Q: What does r2SCAN give for interstitial Ni in Ni2Al3 (P-3m1) (remark: not checked against measurements; a lower path may exist)?
A: The migration volume ΔVm along [001] is 16.5 Å³, the harmonic TST attempt frequency (Vineyard) for hops along c is 9.9 THz and the absolute value of the imaginary vibrational frequency at the transition state for the jump along the c axis is 3.3 THz.